## hydroxylated (-111) face of monoclinic-phase ZrO2 bearing 4.5 bridging OH groups per square nanometer, surface Zr atom (bonded to 6 O, and to N of the adsorbate; 1.5 Å below the adsorbate-free surface's top heavy atom) beside the adsorbed product of the step O-Hf(NEtMe)3* + H2O → O-Hf(NEtMe)2(OH)* + HNEtMe (earlier: Hf(NEtMe)4 binds at O-H and loses NEtMe as HNEtMe), adsorbed at an areal density of 0.75/nm²
r2SCAN on r2SCAN+rVV10 geometries results
remark: the product may have lower forms
Bader charge of Zr (ground state): 2.64 e
Bader charge of Zr (with the core hole, counting its charge): 2.67 e